Computed values

DFT-HSE06 predicts that a W-for-Ir substitution in L10 IrNb (1 in 16) has a near-Fermi-level density of states (DOS, window half-width ≈ 0.4 eV) of 0.574 states/eV per atom.
DFT-HSE06 predicts that the neutral N vacancy in hexagonal PdTi₂N (No. 194) (32-atom cell, from the pure elements) (remark: doubtful: it includes the strain energy of another functional's geometry) has an energy of formation of 4.17 eV.
DFT-PBEsol predicts that the (100) surface plane of orthorhombic iron(II) selenate (No. 31) (11.9 Å film) (remark: not the ground state) has a maximum local spin moment of 3.465 Bohr magnetons.
mBEEF predicts that a neutral Mo-on-Ta antisite defect (site 4 of 5) in orthorhombic MoTa₇ (No. 47) (32-atom cell) has a near-Fermi-level density of states (DOS, window half-width ≈ 0.4 eV) of 1.133 states/eV per atom.
DFT-PBEsol gives hexagonal AlInSc₄ (No. 187) an enthalpy of formation of -0.39 eV per atom.
DFT-HSE06 gives Y2SnN (P63/mmc) a near-Fermi-level density of states (DOS, window half-width ≈ 0.4 eV) of 0.287 states/eV per atom.
DFT-HSE06 gives orthorhombic CuLaCaSSe₂ (No. 63) a calculated largest energy gap near the Fermi level of 1.937 eV and a calculated E_gap (HOMO-LUMO) of 1.937 eV.
DFT-r2SCAN gives tetragonal GaNi₂Zr₂Sb (No. 122) an enthalpy of formation of -0.80 eV per atom.
MS1 gives antifluorite magnesium germanide (No. 225) a calculated largest energy gap near the Fermi level of 0.314 eV and a calculated E_gap (HOMO-LUMO) of 0.314 eV. In experiments on Mg2Ge (Fm-3m), the band gap is 0.54 eV (antifluorite, 298 K, indirect).
DFT-HSE06 gives In7N3P3As (Cm) an enthalpy of formation of -0.04 eV per atom.
vdW-DF2 gives a Ti-for-Cu substitution in chalcopyrite copper gallium diselenide (No. 122) (1 in 8) (remark: doubtful: the moment doesn't fit the electron count, so bands are partly filled on this k-mesh) a net spin magnetic moment per cell of 2.165 Bohr magnetons and a maximum local spin moment of 1.582 Bohr magnetons.
DFT-r2SCAN gives the (100) surface of Co4Ni8Cu (C2/m) (11.6 Å film) an E_surf of 2.65 J/m².
DFT-HSE06 gives the (101) surface plane of tetragonal SnCa₄P (No. 123) (12.3 Å film) (remark: doubtful: it includes the strain energy of another functional's geometry) an E_surf of 0.50 J/m².
r2SCAN+D3(BJ)-ATM+SOC predicts that an As-for-P substitution (site 2 of 7) in trigonal Mo₅NbTaP₇ (No. 156) (1 in 21) has a near-Fermi-level density of states (DOS, window half-width ≈ 0.4 eV) of 0.418 states/eV per atom.
DFT-PBEsol gives orthorhombic Ga₃InAsPSb₂ (No. 24) an enthalpy of formation of -0.17 eV per atom.
DFT-PBEsol gives the (100) surface plane of tetragonal Li₂RbF₃ (No. 139) (3.9 Å film) an ionization energy of 6.92 eV.